C₃N₈O₆ [P2₁2₁2]
functional: r²SCAN+rVV10
ρ: 2.01 g/cm3
ΔE vs. competing phases: 919 meV/atom
atomization energy per atom: 4.46 eV atom⁻¹

As₂Ni₂Sr [I4/mmm]
functional: r2SCAN
ρ: 6.46 g/cm3
ΔE vs. competing phases: -10 meV/atom
atomization energy per atom: 4.10 eV atom⁻¹
total density of states (TDOS) at EF: 0.63 per eV per atom

Ge₄Rh₃ [Pnma]
functional: r2SCAN
ρ: 9.08 g/cm3
ΔE vs. competing phases: 25 meV/atom
atomization energy per atom: 5.00 eV atom⁻¹
total density of states (TDOS) at EF: 0.18 per eV per atom
lab value: Ge4Rh3 (tetragonal, I-42d): density = 8.5 g/cm³ (pycnometric)

Pd₂Sc₇Te₂ [Imm2]
functional: r2SCAN
ρ: 5.25 g/cm3
ΔE vs. competing phases: 10 meV/atom
atomization energy per atom: 4.57 eV atom⁻¹
total density of states (TDOS) at EF: 0.83 per eV per atom

Bi2Ru2O7 [Fd-3m]
functional: r2SCAN
ρ: 8.81 g/cm3
ΔE vs. competing phases: 6 meV/atom
atomization energy per atom: 4.57 eV atom⁻¹
total density of states (TDOS) at EF: 0.24 per eV per atom

La₅Pb₂Ru [Pbam]
functional: r²SCAN+rVV10
ρ: 7.88 g/cm3
ΔE vs. competing phases: -34 meV/atom
atomization energy per atom: 4.90 eV atom⁻¹
total density of states (TDOS) at EF: 0.84 per eV per atom

AsCaS₃ [C2/m]
functional: r²SCAN+rVV10
ρ: 2.78 g/cm3
ΔE vs. competing phases: 96 meV/atom
atomization energy per atom: 3.89 eV atom⁻¹

Ni₂₄O₇₂Sr₂₃V [P1]
functional: r²SCAN+U
ρ: 5.29 g/cm3
ΔE vs. competing phases: 52 meV/atom

CoSc₂Sn₆ [Cmmm]
functional: r²SCAN+rVV10
ρ: 7.23 g/cm3
ΔE vs. competing phases: 12 meV/atom
atomization energy per atom: 4.14 eV atom⁻¹
total density of states (TDOS) at EF: 0.43 per eV per atom

IrO₆Y₂ [P2₁/c]
functional: r2SCAN
ρ: 6.60 g/cm3
ΔE vs. competing phases: 38 meV/atom
atomization energy per atom: 6.07 eV atom⁻¹

CS₄Sc₈ [R3̄m]
functional: r2SCAN
ρ: 3.36 g/cm3
ΔE vs. competing phases: 34 meV/atom
atomization energy per atom: 5.42 eV atom⁻¹
total density of states (TDOS) at EF: 0.43 per eV per atom

Te₄Ti₂V [C2/m]
functional: r2SCAN
ρ: 6.24 g/cm3
ΔE vs. competing phases: -15 meV/atom
atomization energy per atom: 4.11 eV atom⁻¹
total density of states (TDOS) at EF: 0.20 per eV per atom